## amorphous InGaZnO4 (cooled at 270 K/ps), O atom (neighbours Zn at 1.90 Å (which has 4 O), Zn at 2.00 Å (4 O), Zn at 2.02 Å (5 O), Zn at 2.10 Å (4 O); 2.6 Å from the defect) at interstitial H (charge -1; as H on metal; nearest metals Zn at 1.7 Å, Zn at 1.7 Å, Zn at 2.4 Å, Zn at 2.5 Å and Zn at 3.0 Å)
HSE06 on r2SCAN geometries results
remark: such values missed their lab check; a learned potential made the glass; usually not the lowest form at this charge
nuclear quadrupole coupling constant C_Q of ¹⁷O: 4.53 MHz
electric field gradient asymmetry parameter: 0.33